DFT results

isolated slab with 6 metal-atom layers built from bulk ferroelectric Pca21 ZrO<sub>2</sub> in the (100) orientation, polar axis c, 1×2 cell, bare, doped with 1 Si for Zr per 51 Å² cell, dopants in the outermost cation layer by r2SCAN on r2SCAN+rVV10 geometries (remark: the same calculation in r2SCAN+rVV10 missed its lab check; includes the doped film's leaving its phase with the dopants in the middle) -> E<sub>seg</sub>(Si) relative to a mid-film site (negative means segregation is preferred) -0.259 eV per Si
a free-standing (100) film of 6 cation layers cut from polar orthorhombic (Pca21) HfO2, polar axis c, 1×2 cell, bare, doped with 1 Si for Hf per 51 Å² cell, dopants in the second cation layer by r2SCAN+rVV10 (remark: this method missed its lab check; the doped film is only metastable; includes the doped film's leaving its phase with the dopants in the middle) -> E<sub>seg</sub>(Si) relative to a mid-film site (negative means segregation is preferred) -0.090 eV per Si
a free-standing (001) film of 6 cation layers cut from polar orthorhombic (Pca21) Hf0.5Zr0.5O2, polar axis c, Hf and Zr in alternate planes, 1×2 cell, with 2 × (OH⁻ added on the positive face and H⁺ added on the negative face), doped with 1 Si for Hf per 53 Å² cell, dopants in the outermost cation layer at the polarization's negative face by r2SCAN+rVV10 (remark: this method missed its lab check; includes a lasting rearrangement of the host; the doped film is only metastable with the dopants in the middle) -> E<sub>seg</sub>(Si) relative to a mid-film site (negative means segregation is preferred) -1.971 eV per Si